## Cr2FeKO8 (space group P-3, trigonal)
r2SCAN+U shifted to the HSE06 gap results
static index of refraction (electronic only): 2.12
high-frequency dielectric constant: 4.49
n at 589 nm: 2.24
long-wavelength birefringence: 0.008
589 nm birefringence: 0.010
νd: 11

## CaGeN2 (space group I-42d)
r2SCAN shifted to the HSE06 gap results
static index of refraction (electronic only): 2.22
high-frequency dielectric constant: 4.91
n at 589 nm: 2.28
long-wavelength birefringence: 0.082
589 nm birefringence: 0.080
νd: 26

## Mg2CaK3F9 (space group P-3m1, trigonal)
r2SCAN shifted to the HSE06 gap results
static index of refraction (electronic only): 1.41
high-frequency dielectric constant: 1.99
n at 589 nm: 1.42
long-wavelength birefringence: 0.002
589 nm birefringence: 0.002
νd: 120

## InLaBaO4 (space group P21/c, monoclinic)
r2SCAN shifted to the HSE06 gap results
static index of refraction (electronic only): 2.00
high-frequency dielectric constant: 3.99
n at 589 nm: 2.04
long-wavelength birefringence: 0.022
589 nm birefringence: 0.024
νd: 33